{"formula": "ZrNbAs", "sg": "I4/mmm, #139", "case": "ε_biax = -1.6% in the (001) plane", "xc": "TM", "remark": "doubtful", "energy relative to the unstrained cell [meV/atom]": 9.340}
{"formula": "MnPtCu2", "sg": "I4/mmm, #139", "case": "+4.5% strain along the [110] axis, no transverse cell relaxation", "xc": "HSE06", "computed band gap [eV]": 0.00}